Computed values

Q: What does r²SCAN give for the neutral In vacancy (site 2 of 3) in In3Ga5P6As2 (#160) (48-atom cell, from the pure elements)?
A: The formation energy is 3.97 eV.

Task: estimate the r²SCAN+D4 result for the (100) surface of Cd2ZnTe3 (C2) (6.7 Å film).
Answer: calculated band gap 1.98 eV

Q: What does r²SCAN give for the neutral Mo vacancy (next to 8 Mo) in TaMo2 (#123) (24-atom cell)?
A: The average DOS within approximately ±0.4 eV of the Fermi level is 0.694 states/eV per atom.

Q: What does GGA-PBEsol give for ordered Al0.5Ga1.5S3 (#8)?
A: The polycrystalline shear wave velocity is 2.489 km/s and the Debye temperature ΘD from the average sound velocity is 284.7 K.

Task: estimate the r²SCAN result for a neutral Mg vacancy (site 2 of 3) in Mg3Cd5S8 (R3m) (48-atom cell).
Answer: calculated largest spacing between adjacent energy levels near the Fermi level 1.942 eV and calculated energy separation between the highest filled and lowest empty states 0.000 eV

Task: estimate the HSE result for Mo2Ir5Pt (#38) (remark: doubtful: it includes the strain energy of another functional's geometry).
Answer: formation energy -0.33 eV/atom

Q: What does HSE give for InGa3N3As(010) (#8) (7.0 Å film)?
A: The EA is 4.11 eV.

Task: estimate the DFT-LDA result for a neutral Ti antisite on the Zr site (site 1 of 2) in a sheet of Zr2TiPdTe8 (36-atom cell) (remark: doubtful).
Answer: work function φ 5.03 eV